First-principles data

gaseous [(GaI3)2]⁺, doublet, rearranged, cation of: gallium triiodide dimer
functional: ωB97X-D3(BJ)
partial charge per Ga atom (Hirshfeld): 0.25 e
lowest I Hirshfeld atomic charge: -0.02 e
most positive stockholder (Hirshfeld) charge of any I atom: 0.14 e
Hirshfeld spin density on each gallium atom: 0.01
least positive Hirshfeld spin population of any iodine atom: 0.00
highest Hirshfeld spin population among the iodine atoms: 0.48

gaseous [(GaI3)2]⁻, doublet, rearranged, anion of: gallium triiodide dimer
functional: ωB97X-D3(BJ)
partial charge per Ga atom (Hirshfeld): 0.12 e
partial charge per I atom (Hirshfeld): -0.21 e
Hirshfeld spin density on each gallium atom: 0.24
Hirshfeld spin density on each iodine atom: 0.09